DFT results

revTPSS run on BiInMnZr₆ (space group P6̄) finished: electronic density of states near the Fermi level (within about 0.4 eV) = 1.087 states/eV per atom